Simulation summary

## surface reaction Mo(NH₂)I₂(ads) → Mo(NH)I₂(ads) + H(ads) on the Mo/N-terminated (001) plane of β-Mo₂N
optB88-vdW//rev-vdW-DF2 results
remark: this method puts whole depositions too far uphill; the program warned about an electronic state
ΔE of reaction with adsorbates at infinite separation: 0.06 eV

## Si₂₈B₂₄N₅₄C₈H₁₀ model of amorphous SiBCN with 8 at.% hydrogen, reaction B-C + HF → B-F + H-C of one molecule with one B-C bond, one reaction site chosen for its low-lying saddle point, scissile bond 1.59 Å, target B with a first shell of 2 N and 1 C, leaving C with 3 B and 1 Si at 99°, 116° and 126° to the scissile bond
r²SCAN on r²SCAN+rVV10 geometries results
remark: the same calculation in r2SCAN+rVV10 missed its lab check on reaction energies; the glass is a bond-switching model; this glass's gap and easiest reactions may be those of defects
Δ_rE relative to the infinitely separated molecule and glass, negative if exoergic: -1.90 eV